First-principles data

1. VCr2Cu [P4/nmm]: r2SCAN average volume per atom 13 Å³/atom
2. MgMn2Rh2P4 [Cmcm]: r2SCAN+rVV10 average volume per atom 15 Å³/atom
3. BaAuGaSe3 [P4/nmm]: r2SCAN average volume per atom 28 Å³/atom
4. AuWSe3 [P-1]: r2SCAN+rVV10 average volume per atom 22 Å³/atom